DFT results

compound & space group & system & theory & remark & result \\
\hline
NaTl-type LiZn & - & - & LAK & not checked against measurements & total Fermi surface area, summed over both spins 36.3 Å⁻²; Fermi velocity averaged over the Fermi surface 11.6 ×10⁵ m/s; electronic density of states at the Fermi energy, N(E$_{F}$) 0.286 states/(eV atom) \\
gas-phase dissociative electron attachment e⁻ + SiF(NMe2)3 → SiF(NMe2)2 + NMe2⁻ & - & - & ωB97M-V//ωB97X-D3(BJ) & not checked against measurements & thermodynamic threshold (T = 0 K) 3.96 eV \\
BaPtSi3 & I4mm & r2SCAN structure & LAK & - & a-axis ρ₀λ figure of merit in the constant-mean-free-path approximation 14.7 ×10⁻¹⁶ Ω m²; (ρ₀λ)_c, constant mean free path 22.9 ×10⁻¹⁶ Ω m²; constant-mean-free-path ρλ (harmonic mean over the three principal axes) 16.7 ×10⁻¹⁶ Ω m² \\
amorphous Ga$_{2}$O$_{3}$ & - & Ga atom (bonded to 5 O; 3.99 Å from the defect) at an O vacancy (charge 0; the missing O was bonded to 4 Ga; nearest metals Ga at 1.4 Å, Ga at 2.0 Å, Ga at 2.1 Å, Ga at 2.2 Å and Ga at 3.4 Å) & r²SCAN & such values missed their lab check; a learned potential made the glass & C_Q (e²qQ/h) of ⁷¹Ga -23.3 MHz; quadrupolar asymmetry 0.86 \\